Computed values

When Hf3RhCu2Al3 [P-62m, no. 189] is calculated with r²SCAN, the calculated band gap with spin-orbit coupling is 0.00 eV.
When NaCl-type scandium monoantimonide is calculated with HSE, the calculated band gap with spin-orbit coupling is 0.00 eV.
We ran r²SCAN on WCoSi [Pnma] and found that its calculated band gap with spin-orbit coupling is 0.00 eV.
We ran r²SCAN on ScIrPtZn [F-43m, no. 216] and found that its calculated band gap with spin-orbit coupling is 0.00 eV.
We ran HSE on HfSiSe (hafnium silicon selenide) [P4/nmm, no. 129] and found that its calculated band gap with spin-orbit coupling is 0.00 eV.
When TiRhPtIn [I-4m2] is calculated with r²SCAN, the calculated band gap with spin-orbit coupling is 0.00 eV.
We ran r²SCAN on AmTaN3 [Pnma] and found that its calculated band gap with spin-orbit coupling is 0.00 eV.
When NiPt6Al [Fmmm, no. 69] is calculated with r²SCAN, the calculated band gap with spin-orbit coupling is 0.00 eV.
When Na2SrZnBi2 [Pmc2_1, no. 26] is calculated with HSE, the calculated band gap with spin-orbit coupling is 0.00 eV.
When In5Ga4Bi2 [C2/m, no. 12] is calculated with r²SCAN, the calculated band gap with spin-orbit coupling is 0.00 eV.
When FeIrB [Fdd2, no. 43] is calculated with r²SCAN, the calculated band gap with spin-orbit coupling is 0.00 eV.
When Hf3Ti2Rh3 [Immm, no. 71] is calculated with r²SCAN, the calculated band gap with spin-orbit coupling is 0.00 eV.
We ran r²SCAN on LaPt2In3 [P6/mmm] and found that its calculated band gap with spin-orbit coupling is 0.00 eV.
When Ba4SrBi3O12 [Im-3m, no. 229] is calculated with r²SCAN, the calculated band gap with spin-orbit coupling is 0.00 eV.
We ran HSE on Cs3Rb4AgF8 [C2/m, no. 12] and found that its calculated band gap with spin-orbit coupling is 4.90 eV.
We ran r²SCAN on α-pentatantalum trisilicide [I4/mcm, no. 140] and found that its calculated band gap with spin-orbit coupling is 0.00 eV. In experiments on it, the band gap is 0 eV (metallic, no gap).
We ran r²SCAN on PdPt6Sn [P4/mmm, no. 123] and found that its calculated band gap with spin-orbit coupling is 0.00 eV.
When NiPd3Te8 [C2/m] is calculated with r2SCAN+rVV10, the calculated band gap with spin-orbit coupling is 0.00 eV.
We ran r²SCAN on Pd2Au5Zn5 [C2/m, no. 12] and found that its calculated band gap with spin-orbit coupling is 0.00 eV.
When Li2AuSn2 [I4_1/amd, no. 141] is calculated with r²SCAN, the calculated band gap with spin-orbit coupling is 0.00 eV.
When Y6GeTe2S3 [C2/m, no. 12] is calculated with HSE, the calculated band gap with spin-orbit coupling is 0.00 eV.
We ran r²SCAN on Pd3Au12In [P4/mmm, no. 123] and found that its calculated band gap with spin-orbit coupling is 0.00 eV.
When Ta8Tc [I4/mmm, no. 139] is calculated with r²SCAN, the calculated band gap with spin-orbit coupling is 0.00 eV.
When Sc12Ni5Bi [Immm, no. 71] is calculated with r²SCAN, the calculated band gap with spin-orbit coupling is 0.00 eV.
We ran HSE on Ba4CoTa10O30 [Imm2] and found that its calculated band gap with spin-orbit coupling is 3.88 eV.
We ran HSE on ordered La3IrTe1.5Se0.5 [C2/m, no. 12] and found that its calculated band gap with spin-orbit coupling is 0.00 eV.
When YBiSe [P4/nmm] is calculated with HSE, the calculated band gap with spin-orbit coupling is 0.00 eV.
We ran r2SCAN+rVV10 on Ca3LaTe4 [I4/mmm, no. 139] and found that its calculated band gap with spin-orbit coupling is 0.00 eV.
We ran r2SCAN+rVV10 on K4Cu8Te11 [C2/m, no. 12] and found that its calculated band gap with spin-orbit coupling is 0.00 eV.
We ran r²SCAN on Pd3Ag2Sb2 [R-3m, no. 166] and found that its calculated band gap with spin-orbit coupling is 0.00 eV.
We ran HSE on Ba3Ta2S7 [I4/mmm, no. 139] and found that its calculated band gap with spin-orbit coupling is 0.00 eV.
We ran r²SCAN on Mg4RhIrSi2 [P-6m2] and found that its calculated band gap with spin-orbit coupling is 0.00 eV.